r2SCAN+rVV10 run on BF3 adsorbed on bare Si(100), with buckled dimers (p(2×2)), coverage 0.85 per nm², intact (remark: at best metastable, as a reacted form is lower in r2SCAN+rVV10) finished: minimum B-Si distance between adsorbate B and surface Si = 2.34 Å, largest change in B-F bond length on adsorption = 0.067 Å
rev-vdW-DF2 run on atomic B adsorbed on Ru/Si-terminated CsCl-type RuSi(110) finished: nearest surface Si distance from adsorbate B = 1.95 Å, nearest surface Ru distance from adsorbate B = 2.09 Å
rev-vdW-DF2 run on B2 on the mixed nickel/silicon-terminated NiSi (111) surface finished: nearest surface Si distance from adsorbate B = 1.97 Å, nearest surface Ni distance from adsorbate B = 2.15 Å, B–B bond distance in the adsorbate = 1.63 Å